| Compound | System | Functional | Remark | Bond dissociation energy D_0 [eV] |
|---|---|---|---|---|
| the gas-phase dissociation HfBr3 → HfBr2 + Br | - | r²SCAN-D4//ωB97X-D3(BJ) | not checked against measurements | 4.74 |
| reaction Bi(SH)2(g) → Bi(SH)(g) + SH(g) | - | r²SCAN-D4//ωB97X-D3(BJ) | not checked against measurements | 1.99 |
| gas-phase dissociation Mo(EtCp)(NO) → Mo(EtCp) + NO | - | ωB97M-V//ωB97X-D3(BJ) | not checked against measurements; a ground state's spin is unsure | 3.25 |
| Cd–O bond in gas-phase CdO | - | r²SCAN-D4//ωB97X-D3(BJ) | not checked against measurements; the neutral has a lower form | 1.09 |
| gas-phase dissociation IrCp(cod) → IrCp + cod | cod: 1,5-cyclooctadiene | ωB97M-V//ωB97X-D3(BJ) | not checked against measurements | 5.14 |
| Cu + C2H4 dissociation channel of the isolated Cu(C2H4) molecule | - | B2GP-PLYP-D3(BJ)//ωB97X-D3(BJ) | not checked against measurements | 0.22 |
| gas-phase dissociation EtCOMe → CH3C(O)CH2 + CH3 | parent molecule: 2-butanone | CCSD(T)//ωB97X-D3(BJ) | not checked against measurements | 3.58 |
| reaction SiFClI(g) → SiFCl(g) + I(g) | - | r²SCAN-D4//ωB97X-D3(BJ) | not checked against measurements | 1.63 |
| reaction HfClBr2(g) → HfClBr(g) + Br(g) | - | CCSD(T)//ωB97X-D3(BJ) | not checked against measurements | 4.41 |
| the gas-phase dissociation SiBr(NMe2)3 → SiBr(NMe2)2 + NMe2 | - | PBE0-D3(BJ)//ωB97X-D3(BJ) | not checked against measurements | 3.93 |
| reaction C2H5Br(g) → C2H5(g) + Br(g) | parent molecule: bromoethane | ωB97M-V//ωB97X-D3(BJ) | not checked against measurements | 2.91 |
| gas-phase dissociation Si(OMe)3(OCH2CF3) → Si(OMe)3 + OCH2CF3 | - | B2GP-PLYP-D3(BJ)//ωB97X-D3(BJ) | not checked against measurements | 5.43 |